First-principles data

formula, symmetry, functional, K0 [GPa]
ordered MgAs0.75P1.25, "P1, no. 1", r2SCAN meta-GGA, 55
TaNi2Au, "Fmmm, no. 69", DFT (PBEsol), 233